Calculated properties

Formula; Space group; Functional; CIELAB lightness L*; CIE a*; Color parameter b*; Chroma C*
YCu4Al; Cmmm; r2SCAN; 83; 2; 22; 22
Nb12IrGa3; Pmmm; r2SCAN; 83; 0.00; 4; 4
TiNb12Al3; Pmmm; r2SCAN; 82; 0.00; 3; 3
VCo2Cu; Fm-3m; r2SCAN; 84; -1; -6; 6
V3Ni; Pm-3n; r2SCAN; 87; -2; 8; 8
Sc5Au3; P6_3/mcm; r2SCAN; 75; 5; 5; 7
MgIr4B3; Pmmm; r2SCAN; 69; 3; -3; 4
RuTa3S6; P6_322; r2SCAN; 66; 0.00; 1; 1
Ta3NbS8; R-3m; r2SCAN+rVV10; 70; -2; 28; 28
Nb4GeB2As; P-6m2; r2SCAN; 74; 3; 2; 4
PdAgZn4; Cmmm; r2SCAN; 87; 1; 17; 17
Ca2Ag9Zn3; C222; r2SCAN; 91; 0.00; 5; 5
HfPdCu4; F-43m; r2SCAN; 80; -5; 3; 6
IrSn4; Ccce; r2SCAN; 81; -1; -1; 2
CaYbNi4Ge2; P-6m2; r2SCAN; 74; 5; 3; 6
Sr3Pt3Zn2; Cmcm; r2SCAN; 75; 1; 7; 7